Calculated properties

(110) surface of the Pbcn polymorph of Hf₀.₅Zr₀.₅O₂, Δμ(H2O) of -1.5 eV w.r.t. an isolated water molecule at 0 K, minimum-energy termination located | r2SCAN+rVV10 (remark: not checked against measurements) | θ_H2O: 5.1 H2O per nm²